Computed values

Co₂Si [Pnma], copper atom occupying a cobalt lattice site (site 1 of 2), site fraction 1/16 by GGA-PBEsol => density of states within about 0.4 eV of the Fermi level 0.924 states/eV per atom, spin polarisation near the Fermi level -7.55 %, net spin moment of the cell 3.721 μB, largest spin moment on one atom 0.371 μB
ordered Mg₀.₃₇₅Zn₀.₆₂₅O [Amm2], neutral magnesium vacancy (site 2 of 2), 32 atoms per supercell by PBE+rVV10L (remark: doubtful: the moment doesn't fit the electron count, so bands are partly filled on this k-mesh) => net spin moment of the cell 1.875 μB, largest spin moment on one atom 0.326 μB
TiWAl₆ [C2/m], neutral aluminum vacancy (next to 8 Al, 2 Ti and 2 W), 24 atoms per supercell by r²SCAN => density of states within about 0.4 eV of the Fermi level 0.345 states/eV per atom
ThRh₂Si₂ [I4/mmm], (100) slab, 4.1 Å thin film by r²SCAN => density of states within about 0.2 eV of the Fermi level 0.856 states/eV per atom
Zr₂Pt₃S₃Se₇ [P3m1], neutral platinum vacancy (site 1 of 3), 45 atoms per supercell by r²SCAN+D3(BJ) => mean outward shift of the defect site's first shell of neighbours 0.111 Å, largest shift of a host atom 0.238 Å
GeSiN₂S [Cm] by MACE-MPA-0 (machine-learned potential) => elastic Debye temperature 514.6 K
WAl₂ [Cmmm] by DFT-LDA => volume 14.7 Å³ per atom
NiP [Pbca] by MACE-MPA-0 (machine-learned potential) => energy of formation -0.44 eV per atom